Calculated properties

* the reaction chd* → cyclo[CH2CHCHCHCHCH]* + H* on Ru(0001) precovered with 9.8 O per nm², 1.02 nm² cell, chd: 1,3-cyclohexadiene: RPBE//rev-vdW-DF2 (remark: the layer rearranges into a higher form than its reference, and a lower one may exist; the reactant is unbound in this method, so this means little) activation energy from the adsorbed reactant 0.57 eV
* the reaction SiClN(CH3)2* → SiN(CH3)2* + Cl* on Si-terminated tetragonal MoSi2(112): optB88-vdW//rev-vdW-DF2 (remark: the same calculation in rev-vdW-DF2 missed its lab check) activation energy from the adsorbed reactant 0.46 eV
* surface reaction SiCl2N(CH3)2* → SiClN(CH3)2* + Cl* on the Ni-terminated δ-Ni2Si(100) surface (axes b < a < c): optB88-vdW//rev-vdW-DF2 (remark: the same calculation in rev-vdW-DF2 missed its lab check) activation energy from the adsorbed reactant 0.32 eV
* reaction CHNH* → CH* + NH* on Si/Ti-terminated C54-TiSi2(131) (axes a < b < c): rev-vdW-DF2 (remark: this method missed its lab check) activation energy from the adsorbed reactant 1.16 eV
* *CHC → *C2 + *H over Ir(211): r²SCAN+rVV10//rev-vdW-DF2 (remark: the same calculation in rev-vdW-DF2 missed its lab check) activation energy from the adsorbed reactant 1.04 eV
* elementary step CHC* → C2* + H* on the Si-terminated (210) surface of HfSi (cell with b < c < a): RPBE//rev-vdW-DF2 activation energy from the adsorbed reactant 1.17 eV
* Si2H6* dissociation to 2 SiH3* on Mo(111): RPBE//rev-vdW-DF2 (remark: it probably has a faster way to split) activation energy from the adsorbed reactant 0.04 eV, transition-state energy relative to the gas-phase reactant -1.01 eV
* reaction RhCp(CO)2* → Rh(cyclo[CCHCHCHCH])(CO)2* + H* on Rh(211): r²SCAN+rVV10//rev-vdW-DF2 (remark: the same calculation in rev-vdW-DF2 missed its lab check; a bond is so stretched that an adsorbate may be little more than its pieces; the barrier may be too low, as DFT didn't follow the whole path; it probably has a faster way to split; the slab's lower magnetic state isn't used) activation energy from the adsorbed reactant 0.52 eV
* the reaction Ru(C6H6)(chd)* → Ru(cyclo[CH2CHCHCHCHCH])(C6H6)* + H* on Ru/Si-terminated CsCl-type RuSi(110), chd: 1,3-cyclohexadiene: optB88-vdW//rev-vdW-DF2 (remark: the same calculation in rev-vdW-DF2 missed its lab check) activation energy from the adsorbed reactant 0.59 eV, transition-state energy relative to the gas-phase reactant -0.33 eV
* Mo(NH)(CO)2(ad) → MoN(CO)2(ad) + H(ad) on β-Mo2N(001) (Mo/N-terminated): optB88-vdW//rev-vdW-DF2 (remark: the same calculation in rev-vdW-DF2 missed its lab check) activation energy from the adsorbed reactant 1.01 eV